CoAg (space group P-6m2), -3.6% [1-100] uniaxial strain / PBE / net magnetic moment 0.9 μB/atom
perovskite TiFeO3 (space group Pnma), +2% biaxial strain in the (100) plane, other dimensions held / PBEsol (remark: not the ground state) / net magnetic moment 0.8 μB/atom
VAg3 (space group Pm-3m) / r²SCAN / net magnetic moment 0.9 μB/atom
CuF2, sheet, -1.2% biaxial strain in its plane / RPBE+D3 / net magnetic moment 0.3 μB/atom